Calculated properties

Crystal; Case; Theory; Remark; NQCC C_Q for Ga-71 [MHz]
amorphous InGaZnO4 (a-InGaZnO4); "Ga atom (bonded to 4 O; 3.73 Å from the defect) at an O vacancy holding one H (charge -1; as H on metal; the missing O was bonded to 3 In and 1 Ga; nearest metals Ga at 2.0 Å, Ga at 2.2 Å, In at 2.3 Å, In at 2.3 Å and In at 2.9 Å)"; HSE06 on r2SCAN geometries; "such values missed their lab check; a learned potential made the glass; metals trap two of the electrons, and in HSE06 such forms are almost never as stable as charge +1; includes a lasting rearrangement of the glass"; 16.7